Computed values

PBEsol run on orthorhombic WVN2 (space group Pmm2, no. 25), at the lattice parameters of NbVN2 finished: electronic DOS in a window of about ±0.2 eV centered on the Fermi energy = 0.495 states/eV per atom, ⟨vF⟩ = 3.840 10⁵ m/s
r2SCAN run on dhcp aluminium (space group P63/mmc, no. 194) finished: electronic DOS in a window of about ±0.2 eV centered on the Fermi energy = 0.361 states/eV per atom
r2SCAN+D3(BJ) run on trigonal TaWS2Se2 (space group P3m1, no. 156), +2.4% (0001) biaxial strain, out-of-plane dimension fixed finished: electronic DOS in a window of about ±0.2 eV centered on the Fermi energy = 0.413 states/eV per atom, total energy per atom referenced to zero strain = 17.80 meV atom⁻¹, mean biaxial stress (tension positive) = 5.747 GPa
PBE+D3(BJ) run on trigonal VSn2Se6 (space group P-3m1, no. 164), shear strain of +2.25% between the [1-100] and [0001] directions finished: electronic DOS in a window of about ±0.2 eV centered on the Fermi energy = 0.365 states/eV per atom, electron spin polarization in an energy window around EF = 69.03 %, max. atomic spin moment ms = 1.451 μ_B, total energy per atom referenced to zero strain = 0.425 meV atom⁻¹, shear stress = 0.250 GPa